Calculated properties

Task: estimate the r²SCAN result for SrLaO2I [Cmcm].
Answer: r2SCAN high-frequency relative permittivity 3.96

Task: estimate the r²SCAN result for NaBiCd2Se4 [P-3m1].
Answer: r2SCAN high-frequency relative permittivity 7.76

Task: estimate the r²SCAN result for Rb2NaLuF6 [Fm-3m].
Answer: r2SCAN high-frequency relative permittivity 2.07

Task: estimate the r²SCAN result for Mg4TiSi3O12 [P1].
Answer: r2SCAN high-frequency relative permittivity 2.99

Task: estimate the r²SCAN result for K3SeS2 [P31m].
Answer: r2SCAN high-frequency relative permittivity 3.14

Q: What does r²SCAN give for Cs2HgGeTe4 [I-42m]?
A: The r2SCAN high-frequency relative permittivity is 6.82.

Task: estimate the r²SCAN result for Li2BeF4 [P-3m1].
Answer: r2SCAN high-frequency relative permittivity 1.90

Q: What does r²SCAN give for Ca(NH2)2 [I4_1/amd]?
A: The r2SCAN high-frequency relative permittivity is 2.85.

Task: estimate the r²SCAN result for LiAlH4 [I-4].
Answer: r2SCAN high-frequency relative permittivity 2.23

Q: What does r²SCAN give for Tl2InBr3 [P-3m1]?
A: The r2SCAN high-frequency relative permittivity is 6.16.

Q: What does r²SCAN give for MgCd2WO6 [R3]?
A: The r2SCAN high-frequency relative permittivity is 4.68.

Q: What does r²SCAN give for Sr2B2O5 [P-1]?
A: The r2SCAN high-frequency relative permittivity is 2.69.